Computed values

With PBEsol, we obtain for AgCNS (space group C2/c) (-1.5% uniaxial strain along [100]) (remark: doubtful: it relaxed to a cell whose proportions differ from the given one's by over 8%) a CBM effective mass of 0.52 m_0. Calculations on monoclinic SnMoS<sub>2</sub>Se<sub>2</sub> (space group Pm) with rVV10 yield a volume of 24 A^3/atom. With PBEsol, we obtain for orthorhombic CrWB<sub>8</sub> (space group Pmn2<sub>1</sub>) a volume of 8 A^3/atom. With SevenNet-0 (machine-learned potential), we obtain for monoclinic Mn<sub>2</sub>NbS<sub>4</sub> (space group C2/m) a Hill shear modulus of 34.84 GPa, a polycrystalline Young's modulus (Hill) of 92.38 GPa, a ν (Hill average) of 0.326, a speed of sound (longitudinal, polycrystalline) of 5.212 km/s, a transverse elastic wave velocity in the polycrystal of 2.650 km/s and a Debye temperature derived from elastic moduli of 352.1 K.